Computed values

crystal & case & method & remark & infrared intensity I⊥ (per cell, field perpendicular to the surface plane) [km/mol] \\
\hline
clean Si(111)-2×2 with adatoms & band of the Si-B stretch of BH2 bonded to Si (mixed with the motion of the slab's own bonds; one mode per cell) at the reacting site after the step BH3(g) → BH2* + H* (at an adatom and the nearest rest atom (bare Si and bare Si)), 1.5 nm² cell & r2SCAN+rVV10 & not checked against measurements; this method's intensities are noisy on Si and Ge, and weak ones by twofold or more; the product may have lower forms & 1.3 \\
α-cristobalite SiO2(101) slab bearing 4.9 single silanols (≡Si-OH) per square nanometer of surface & band of the Si-O stretch of O bonded to Hf and Si (mixed with the Hf-O stretch of O bonded to Hf and Si; motion of the slab's own bonds; one mode per cell) at the reacting site before the step O-Hf(C5H5)(NMe2)2* → O-HfH(C5H5)(NMe2)* + MeN=CH2 (earlier: HfCp(NMe2)3 binds at O-H and loses NMe2 as HNMe2), 1.6 nm² cell & rev-vdW-DF2 & not checked against measurements & 310 \\